Calculated properties

With GGA-PBEsol, we obtain for an isolated Mo adatom on Cu(111) with 25% Ru in the top layer (remark: not checked against measurements; a lower route may have been missed; the adatom is metastable, as it's lower once it enters or rearranges the surface; it may sink or react before it hops; the added element's arrangement is assumed) a hopping diffusion barrier in the easiest direction of 0.850 eV and a barrier for exchange with a surface atom of 1.110 eV.